Q: What does LAK on r²SCAN geometries give for an H atom (neighbours Ga at 1.71 Å (which has 4 O), In at 2.03 Å (5 O), In at 2.40 Å (5 O); nearest O at 2.49 and 2.50 Å) at interstitial H (charge -1; as H on metal; nearest metals Ga at 1.7 Å, In at 2.0 Å, In at 2.4 Å, In at 3.2 Å and Ga at 3.4 Å) in low-density amorphous InGaZnO4 (4.75 g/cm³) (remark: such values missed their lab check, which had only other elements; a learned potential made the glass; usually not the lowest form at this charge)?
A: The ²H QCC (C_Q) is 0.046 MHz and the asymmetry η_Q of the quadrupole coupling tensor is 0.66.